{"compound": "gaseous LaBr", "system": "name: lanthanum monobromide", "method": "CCSD(T)//ωB97X-D3(BJ)", "remark": "not checked against measurements; a ground state's spin is unsure", "adiabatic ionization potential [eV]": 5.74, "EA (vertical) [eV]": 1.04, "adiabatic electron affinity (AEA) [eV]": 1.13}
{"compound": "gaseous InH3(OMe2)", "system": "name: (dimethyl ether)trihydridoindium", "method": "CCSD(T)//ωB97X-D3(BJ)", "remark": "not checked against measurements; DFT may falsely share the charge between the ion's pieces", "adiabatic IE with rearrangement upon ionization [eV]": 8.59}
{"compound": "gaseous LaMe", "system": "name: methyllanthanum", "method": "ωB97M-V//ωB97X-D3(BJ)", "remark": "not checked against measurements", "adiabatic ionization potential [eV]": 5.35, "EA (vertical) [eV]": 0.45, "adiabatic electron affinity (AEA) [eV]": 0.53}
{"compound": "gaseous Fe(CO)4", "system": "name: tetracarbonyliron", "method": "ωB97M-V//ωB97X-D3(BJ)", "remark": "unsure, as CCSD(T) disagrees; a ground state's spin is unsure", "adiabatic ionization potential [eV]": 6.96}